| crystal | space group | system | method | remark | result |
|---|---|---|---|---|---|
| Zn3Ru | - | (100) surface slab, thickness ~7 Å, Cd replacing the outermost Zn atoms | DFT-PBEsol | - | electron work function 4.56 eV |
| stannite SnZnCu2S4 | - | copper-site zirconium, substitution level 1/10 | DFT (r2SCAN) | doubtful: the moment doesn't fit the electron count, so bands are partly filled on this k-mesh | net magnetic moment of the simulation cell (spin only) 0.869 μ_B; maximum atom-resolved spin moment 0.208 μ_B |
| Cr4CuZnSe8 | F-43m | - | DFT-PBEsol | - | magnetic moment 0.79 μB/atom |
| CuSr2Ba | - | (11-20) surface slab, film thickness ~9 Å, plane indexed on the ordered lattice, Eu replacing the outermost Ba atoms | DFT-PBEsol | - | nearest-neighbor distance averaged over all atoms 3.247 angstrom; distance between the outermost atomic planes 6.742 angstrom; distance from a substituent to the closest unsubstituted atom of the slab 4.005 angstrom |
| Sn4Cu2Ag | - | (10-11) surface slab, film thickness ~7 Å, plane indexed on the ordered lattice, In replacing the outermost Sn atoms | DFT-PBEsol | doubtful | electronic DOS in a window of about ±0.2 eV centered on the Fermi energy 0.535 states/eV per atom |
| SnIrZr | P-62c | tin-site indium, substitution level 1/12 | DFT-PBEsol | - | ΔE_sub 0.42 eV |
| La6CN2 | P-1 | - | DFT (r2SCAN) | - | electronic DOS in a window of about ±0.2 eV centered on the Fermi energy 0.831 states/eV per atom |
| PdYMg2 | Cmcm | palladium-site gold, substitution level 1/6 | BEEF-vdW | - | ΔE_sub 0.15 eV |
| AuAgP2O4 | Pm | - | r2SCAN+D3(BJ) | - | mean atomic volume 14.8 A^3/atom |
| HgSn3Pb2Te6 | P-1 | - | hybrid DFT (HSE06) | - | electronic DOS in a window of about ±0.4 eV centered on the Fermi energy 0.251 states/eV per atom |
| Pt2FeV | Pmmn | - | DFT (r2SCAN) | doubtful | mean atomic volume 14.1 A^3/atom |
| Zn2BeSe2Te | P3m1 | (11-20) facet, t_film = 6.0 Å | DFT (r2SCAN) | - | E_surf 0.44 J m-2 |
| TaIr2Cu | I4/mmm | (100) surface, 7.9 Å film | DFT (r2SCAN) | doubtful | electronic DOS in a window of about ±0.2 eV centered on the Fermi energy 0.695 states/eV per atom |
| Co2NiCu3 | P3m1 | (11-20) surface, 6.2 Å film | DFT-PBEsol | - | magnetic moment 0.68 μB/atom |
| Pd9Ta2Mg | P4/mmm | - | DFT-PBEsol | - | electronic DOS in a window of about ±0.4 eV centered on the Fermi energy 0.458 states/eV per atom |
| Ag2NaCl3 | I4/mmm | (110) facet, t_film = 11.0 Å | hybrid DFT (HSE06) | - | theoretical direct band gap 3.587 eV |
| Ta3Ge2 | P4/mbm | (100) surface, 3.4 Å film | r2SCAN+SOC | - | electronic DOS in a window of about ±0.2 eV centered on the Fermi energy 0.962 states/eV per atom |
| NiNb2S4Se2 | - | Sb substituting for S (next to 3 Nb) in a sheet, 1 in 12 | r2SCAN+SOC | doubtful | electron work function 5.15 eV |
| TiSrSb2 | R-3m | (11-20) facet, t_film = 4.1 Å | HSEsol | - | theoretical E_gap 1.26 eV |
| Al5RhRu4 | - | (110) surface slab, approximately 9 Å thick, {310} in cubic notation | optB88-vdW | - | theoretical E_gap 0.00 eV |
| AgCuSb | I4/mmm | (001) surface, 12.6 Å film | DFT (LDA) | - | electronic DOS in a window of about ±0.2 eV centered on the Fermi energy 0.393 states/eV per atom |
| Ni2PdFe2Mn | P4/mmm | (110) facet, t_film = 3.7 Å | DFT (r2SCAN) | - | electron work function 4.48 eV |
| InCdRbI6 | P312 | - | LAK | doubtful: it includes the strain energy of another functional's geometry | ΔEf -1.08 eV per atom |
| InBi2O4F | C2/m | (010) facet, t_film = 6.8 Å | vdW-DF-cx | - | E_vac − E_CBM 3.76 eV |
| GaMg3 | R-3m | neutral gallium monovacancy (site 2 of 2), magnesium-rich, 32 atoms/cell | BEEF-vdW | doubtful: it includes the strain energy of another functional's geometry | formation energy E_f 1.05 eV |
| BiPS | Pnma | - | MACE-MPA-0 (machine-learned potential) | doubtful: it relaxed to a cell whose proportions differ from the given one's by over 8% | B0 30 GPa |
| GaNaTe2 | I-42d | - | DFT (LDA) | doubtful: it includes the strain energy of another functional's geometry | ΔEf -0.51 eV per atom |
| K6O2Se | P-31m | (11-20) facet, t_film = 3.4 Å | hybrid DFT (HSE06) | - | nearest-neighbor distance averaged over all atoms 2.549 angstrom; distance between the top and bottom atomic planes of the slab 2.694 angstrom; closest atom–atom distance 2.462 angstrom |
| Pt2Ti2GeSi | Pm | - | DFT (r2SCAN) | - | cell length a 10.23 angstrom; b-axis lattice constant 4.175 angstrom; c 10.23 angstrom |
| MoV2Ti | F-43m | (110) facet, t_film = 8.6 Å | HSEsol+SOC | doubtful: it includes the strain energy of another functional's geometry | E_surf 2.49 J m-2 |
| Ga2AuPt | Pmc21 | - | DFT-PBEsol | - | electronic DOS in a window of about ±0.2 eV centered on the Fermi energy 0.278 states/eV per atom; Hill shear modulus 41.08 GPa; Young's modulus (Voigt–Reuss–Hill average) 111.7 GPa; Voigt-Reuss-Hill Poisson ratio ν_VRH 0.360; isotropic aggregate VP 3.742 km/s; transverse wave speed cT in a polycrystalline solid 1.751 km/s |
| ZnCd2MgS4 | R3m | neutral cadmium monovacancy (site 1 of 2), 32-atom supercell, referenced to the pure elements | optB88-vdW | doubtful: it includes the strain energy of another functional's geometry | formation energy E_f 3.72 eV |